Calculated properties

Formula & Symmetry & Case & Theory & Remark & Result \\
\hline
SnNb3C2Ge2 & Pmm2 & - & DFT-PBEsol & without LO-TO splitting & highest-frequency Γ mode without LO–TO splitting 694 1/cm \\
rhombohedral IrAuCu$_2$ & R3m & at the lattice parameters of NiAuCu$_2$ & DFT-PBEsol & - & density of electronic states g(E) within roughly 0.2 eV on either side of the Fermi level 0.596 states/eV per atom; mean carrier speed at the Fermi energy 4.374 10⁵ m/s \\
VNiSb & F-43m & at 2.5 GPa & DFT-PBEsol & - & calculated VBM–CBM gap 0.00 eV \\
Cu2CaGeS4 & I-42m & - & PET-OMAD-S (machine-learned potential) & - & elastic modulus C$_{44}$ 28.14 GPa; ν$_{VRH}$ 0.361; aggregate compressional wave velocity V$_P$ 4.814 km s⁻¹; polycrystalline transverse sound velocity 2.245 km s⁻¹; Debye temperature derived from elastic moduli 278.2 K \\
Hg3ZnSe4 & I-42m & - & r²SCAN+rVV10+SOC & - & heat of formation -0.39 eV/atom \\
monoclinic SnTaNbO$_6$ & Cm & - & SevenNet-l3i5 (machine-learned potential) & - & heat of formation -2.36 eV/atom \\
tetragonal K$_2$FeGeTe$_4$ & I$\bar{4}$2m & +0.5% uniaxial strain parallel to [001] & DFT-PBEsol & - & net spin moment 0.50 μB per atom \\
orthorhombic La$_2$CuBiS$_5$ & Ima2 & - & DFT-PBEsol & - & one-third of the trace of the high-frequency dielectric tensor 12.62; zero-frequency electronic refractive index (directional average) 3.552 \\